Simulation summary

SevenNet-l3i5 (machine-learned potential) run on Sc6In2O [Fm-3m] finished: bulk modulus = 73 GPa
PET-OMat-S (machine-learned potential) run on monoclinic IrNiO4 [P2/c] finished: bulk modulus = 147 GPa
DFT (r2SCAN) run on orthorhombic RuNiSi [Pnma] finished: bulk modulus = 258 GPa
MACE-MPA-0 (machine-learned potential) run on LaYAgZn [F-43m] finished: bulk modulus = 51 GPa
DFT (r2SCAN) run on orthorhombic Zr6AlCrO2 [Amm2] finished: bulk modulus = 146 GPa
PET-OMat-S (machine-learned potential) run on tetragonal W5Ge4Si6 [I4mm] finished: bulk modulus = 194 GPa
SevenNet-l3i5 (machine-learned potential) run on Ti3CrCuTe8 [R3m] finished: bulk modulus = 36 GPa
DFT-PBEsol run on orthorhombic Co3NiCu3 [Imm2] finished: bulk modulus = 203 GPa
hybrid DFT (HSE06) run on tetragonal Sr2RuRhSi2 [P-4m2] (remark: doubtful: it relaxed to a cell whose proportions differ from the given one's by over 8%) finished: bulk modulus = 37 GPa
PET-OMat-S (machine-learned potential) run on chalcopyrite silver aluminium sulfide finished: bulk modulus = 64 GPa
EAM (force field) run on tetragonal Ti3Mo2Ni [P4/mmm] finished: bulk modulus = 151 GPa
EAM (force field) run on orthorhombic Fe2Pd6Cu [Fmmm] finished: bulk modulus = 178 GPa
SevenNet-l3i5 (machine-learned potential) run on rhombohedral Al5P2As2Sb [R3m] finished: bulk modulus = 64 GPa
PET-OMat-S (machine-learned potential) run on Co4Al3SiGe4 [I-42m] finished: bulk modulus = 124 GPa
SevenNet-0+D3(BJ) (machine-learned potential) run on monoclinic InGa5Al4P6Sb4 [C2] finished: bulk modulus = 67 GPa
DFT (r2SCAN) run on rhombohedral PdNi3 [R-3m] finished: bulk modulus = 203 GPa
PET-MAD-S 1.6 (machine-learned potential) run on Mg4PtPdGe2 [P-6m2] finished: bulk modulus = 76 GPa
rVV10 run on monoclinic Ti2ZrMoSe8 [C2/m] finished: bulk modulus = 35 GPa
MACE-MPA-0 (machine-learned potential) run on Ti3Se [Cmcm] finished: bulk modulus = 139 GPa
MACE-MPA-0 (machine-learned potential) run on rhombohedral Zn3Al2Se6 [R3] finished: bulk modulus = 46 GPa
PET-OMAD-S (machine-learned potential) run on monoclinic Ga3Al3SbP2As3 [Cm] finished: bulk modulus = 67 GPa
PET-OMAD-S (machine-learned potential) run on monoclinic NbVC [C2/m] (remark: doubtful: the cell is unstable against strain in DFT) finished: bulk modulus = 203 GPa
DFT-PBEsol run on La3Rh2CuIn3 [P-62m] finished: bulk modulus = 88 GPa
DFT-PBEsol run on tetragonal TiNi4Cu3 [I4/mmm] finished: bulk modulus = 196 GPa